When the HgCdMgS3(010) surface (space group Imm2, no. 44) (8.2 Å film) is calculated with r2SCAN meta-GGA, the ionization potential is 6.10 eV.
When the InAgRbCl6(100) surface (space group C2, no. 5) (13.8 Å film) is calculated with DFT (PBEsol), the ionization potential is 6.24 eV.
We ran r2SCAN meta-GGA on the (11-20) surface of ScPbIO6 (space group P312) (10.7 Å film) and found that its ionization potential is 7.37 eV.
We ran HLE16 on the ordered Cd0.5Zn0.5O(010) surface (space group Pna21, no. 33) (10.3 Å film) and found that its ionization potential is 7.16 eV.
When the (11-20) surface of Cd3Zn2SSe4 (space group R3m) (6.2 Å film) is calculated with r2SCAN meta-GGA, the ionization potential is 5.95 eV.
When the NaCsPH(11-20) surface (space group P3m1, no. 156) (5.1 Å film) is calculated with rMS-RPBEl, the ionization potential is 1.73 eV.
When the Zn2CdMg2Se5(100) surface (space group Imm2, no. 44) (4.1 Å film) is calculated with DFT (PBEsol), the ionization potential is 5.98 eV.
When the (110) surface of pyrite-type MgTe2 (space group Pa-3) (9.9 Å film) is calculated with DFT (PBEsol), the ionization potential is 4.94 eV.
We ran revTPSS on the SnPb4S3Se2(010) surface (space group Imm2, no. 44) (11.9 Å film) and found that its ionization potential is 4.32 eV.
When the TiLu2MgO6(11-20) surface (space group R-3, no. 148) (5.4 Å film) is calculated with DFT (PBEsol), the ionization potential is 6.23 eV.
We ran HSE03 on the YSrSe2F(101) surface (space group P4/nmm, no. 129) (7.8 Å film) and found that its ionization potential is 4.50 eV.
We ran r²SCAN+rVV10 on a cobalt substitutional on manganese in a sheet of MnCa2I6 (1 in 4) and found that its ionization potential is 6.49 eV.
We ran AM05 on the TiGeO4(001) surface (space group P21/c, no. 14) (7.4 Å film) and found that its ionization potential is 6.33 eV.
We ran HSE12s on the AgRuO4(010) surface (space group P-1, no. 2) (4.8 Å film) and found that its ionization potential is 6.29 eV.
When the Al2In3P3Sb2(11-20) surface (space group R3m, no. 160) (8.4 Å film) is calculated with HSEsol, the ionization potential is 5.40 eV.
When the (010) surface of CaBi2O4 (space group Fdd2) (14.9 Å film) is calculated with HSE06 hybrid DFT, the ionization potential is 5.18 eV.